Calculations on butylsilane adsorbed on methyl-terminated amorphous SiO2 with residual OH (2.8 Si-CH3 and 1.4 OH per nm²), a model of SiOCH (A = 1.45 nm² per cell) with transition-state theory on rev-vdW-DF2//r2SCAN+rVV10 (remark: not checked against measurements; one patch of a glass that a learned potential made; the slab may have a lower form) yield a 150 °C rate constant for desorption as the intact molecule, as log10(k/s⁻¹) of 12.0.